## gamma-titanium aluminide, at 8 gigapascals
GGA-PBEsol results
volume: 15 Å³ per atom